First-principles data

At the HSEsol level, Sc substituting for Ti (site 2 of 2) in Hf2Ti2SSe7 (P3m1) (25% Sc) (remark: doubtful: the average over energy may be far from the value at the Fermi level itself, and can even change the other way) shows a DOS within ~0.4 eV of E_F of 0.111 states/eV per atom.
According to mBEEF, LaNi₂Zn₅ (Immm, #71) has a theoretical band gap E_g of 0.00 eV.
According to HSE06, the Cu_Hg defect (next to 1 Cl and 1 P) in Hg₂PCl₂ (C2/m, #12) (1 in every 12 substituted) (remark: doubtful) has a theoretical max. energy gap near E_F of 1.517 eV.
According to HSEsol, the Pt_Si defect in Nb₃Si₂ (P4/mbm, #127) (1 in every 12 substituted) has a DOS within ~0.4 eV of E_F of 0.365 states/eV per atom.
At the HSE06 level, Co₅Ni₇B₄ (P1, #1) shows a magnetic moment per atom of 0.81 Bohr magnetons per atom.
According to PBEsol, In substituting for Sc (8-fold site) in Sc5Si3 (P63/mcm) (1 in 30) has a substitutional energy of 1.55 eV.
At the SOGGA level, a (110)-oriented La₂IrPd surface (Fm3̄m, #225) (10.1 Å thick film) shows a work function Φ of 2.68 eV.
At the TM level, the neutral V_Al defect in Hf₂Ga₂Al (P4/mbm, #127) (supercell of 40 atoms) shows a DOS within ~0.4 eV of E_F of 0.432 states/eV per atom.
According to r2SCAN+rVV10, Cu₃AgMo₂Te₈ (F222, #22) has a ΔE_f of -0.09 eV per atom.
According to WC, MnCo₂Al (Fm3̄m, #225) has a DOS within ~0.4 eV of E_F of 0.717 states/eV per atom, a spin polarization P close to the Fermi level of 66.70 % and a largest atomic spin magnetic moment of 2.576 Bohr magnetons.
At the HSE06 level, Ba₅SrLu₄O₁₀Te₂ (I4mm, #107) shows a theoretical band gap E_g of 3.09 eV.
At the LDA level, a (110)-oriented ordered Ga₀.₅Al₀.₅Bi surface (I4̄2d, #122) (4.5 Å thick film) shows a theoretical band gap E_g of 0.88 eV.